| formula | space group | system | theory | remark | adsorption energy of CH3 by RPBE [eV] |
|---|---|---|---|---|---|
| LiMgPdSn | No. 216 | - | RPBE | +0.95 eV on another face | 0.61 |
| Sr2Pt7In12 | P-6 | (21-31) surface | RPBE | - | 0.74 |